DFT results

Q: What does optB88-vdW//r²SCAN+rVV10 give for the reaction O-H* + Ru(PhEt)(Et-chd) → O-Ru(PhEt)(Et-chd·H)* (Ru(PhEt)(Et-chd) = (1-ethyl-1,4-cyclohexadiene)(ethylbenzene)ruthenium) at a full inhibitor layer of bis(dimethylamino)dimethylsilane (bound by SiMe2(NMe2)2 + H* → SiC4H12N* + C2H7N; 0.7 per nm²) on methyl-terminated amorphous SiO2 with residual OH (2.8 Si-CH3 and 1.4 OH per nm²), a model of SiOCH (1.45 nm² surface unit cell) (remark: not checked against measurements; one patch of a glass that a learned potential made; the slab may have a lower form)?
A: The energy of the transition state with respect to the separated reactants is 0.75 eV, the surface reaction barrier starting from the adsorbed state is 1.73 eV, the transition-state energy difference between the inhibited and uninhibited surfaces (inhibited − uninhibited, each at its best site) is 0.58 eV and the adsorbed-product state energy with respect to the isolated reactants is -0.48 eV.

Q: What does r2SCAN give for ScRe2 [P63/mmc]?
A: The unit-cell parameter a is 5.265 Å and the cell length c is 8.566 Å.
In experiments on it, a = 5.264, c = 8.584 Å (MgZn2 type (C14)).

Task: estimate the ωB97M-V//ωB97X-D3(BJ) result for the gas-phase dissociation WOCl4(OH2)⁺ → WCl4(OH2) + O⁺ (remark: not checked against measurements).
Answer: ΔE of dissociation at 0 K 9.54 eV

Task: estimate the ωB97M-V without VV10//ωB97X-D3(BJ) result for gaseous AlCl2 (name: aluminium dichloride) (remark: not checked against measurements).
Answer: electronic contribution to the mean static polarizability 8.96 Å³

Task: estimate the a mean-field microkinetic model on RPBE//rev-vdW-DF2 (worse than guessing on published processes) result for thermal ALD of Mo on Mo(110) from MoO2Br2, then CO (doses: 10 Pa for 2 s then 100 Pa for 10 s, with 5 s purges) (remark: this model missed its lab check; saturation is unsure, as dense layers rebuild the surface; no growth of Mo; that may be false, as this functional puts deposition too far uphill).
Answer: net Mo growth per cycle at 100 °C 0.00 atoms/nm², net Mo growth per cycle at 200 °C 0.00 atoms/nm² and net Mo growth per cycle at 400 °C 0.038 atoms/nm²

Task: estimate the r²SCAN-D4//ωB97X-D3(BJ) result for the gas-phase dissociative electron attachment e⁻ + ZrCp2Me2 → ZrCpMe2⁻ + Cp (remark: not checked against measurements; a ground state's spin is unsure).
Answer: thermochemical reaction threshold ΔE(0 K) 3.87 eV

Task: estimate the RPBE//r²SCAN+rVV10 result for (ethylcyclopentadienyl)(pyrrolyl)ruthenium adsorbed on TiN(111) with a full monolayer of O at the next-layer N lattice sites and 1/3 ML H bonded to O (0.93 nm² surface unit cell) (remark: not checked against measurements).
Answer: molecular adsorption energy (negative if bound) -0.06 eV

Q: What does PBE0-D3(BJ)//ωB97X-D3(BJ) give for the electron-induced breakup of a free P(SiH3) molecule into atomic phosphorus, the SiH3⁺ cation and 2 outgoing electrons (remark: not checked against measurements)?
A: The thermochemical reaction threshold ΔE(0 K) is 10.92 eV.

Q: What does ωB97M-V//ωB97X-D3(BJ) give for the I-loss channel forming CHI2⁻ in DEA to gaseous CHI3 (remark: not checked against measurements)?
A: The thermochemical reaction threshold ΔE(0 K) is -0.05 eV.

Task: estimate the RPBE-D3//r²SCAN+rVV10 result for AlCl3 on the bare surface of amorphous InGaZnO4 (molecular adsorbate, areal density 0.86 nm⁻²) (remark: not checked against measurements; one small patch, and a learned potential made the glass; counts from the monomer, though the vapour can be largely dimers).
Answer: adsorption energy (negative if bound) -3.04 eV

Task: estimate the RPBE//rev-vdW-DF2 result for the reaction SiH2CH3* → CH3* + SiH2* on Si-terminated hexagonal MoSi2(10-11) (remark: not checked against measurements).
Answer: energy of reaction with all species adsorbed separately -0.12 eV

Task: estimate the PBEsol + Boltzmann transport result for orthorhombic AgCa [Cmcm, no. 63] (remark: the same calculation in r2SCAN missed its lab check).
Answer: phonon-limited electrical resistivity along a at 295 K 14.2 uOhm cm, electron-phonon resistivity at 295 K along [010] 12.8 uOhm cm, phonon-limited electrical resistivity along c at 295 K 6.83 uOhm cm and ρ_ph,avg at 295 K (average over directions) 10.2 uOhm cm